First-principles data

DFT (PBEsol) gives Cd3MnS4 (space group Amm2) a mean electron mass of 0.11 electron masses.